- IrAl3 in P6_3/mmc, In_Ir defect, 12.5% In: PBEsol density of states within about 0.4 eV of the Fermi level 0.261 states/eV per atom
- Pt3Ga (101) surface in I4/mcm, 4.5 Å film: PBEsol surface energy 1.79 J/m²
- Zr5AgIn4 in P4/mmm: optB88-vdW (remark: doubtful: it includes the strain energy of another functional's geometry) energy of formation -0.26 eV per atom
- Y3PdZn2 (110) surface in P4/mmm, 5.0 Å film: r2SCAN mean distance to the nearest neighbour 2.893 Å, distance between the film's outermost nuclei 2.982 Å, shortest distance between two atoms 2.789 Å
- NbWMoS6 in P3m1, S_W (q = 0) defect, 36-atom cell: GFN1-xTB (tight binding) (remark: doubtful: it relaxed to a cell whose proportions differ from the given one's by over 8%) density of states within about 0.4 eV of the Fermi level 0.454 states/eV per atom
- Sc2InS (11-20) surface in R-3m, 3.5 Å film: PBEsol density of states within about 0.2 eV of the Fermi level 1.170 states/eV per atom
- MgGaAlS3Se in Cm: r2SCAN median energy of the optical transitions 6.847 eV
- Na4SnSe4 in P-421c, (001) surface, 10.9 Å film: HSE06 ionization potential 6.30 eV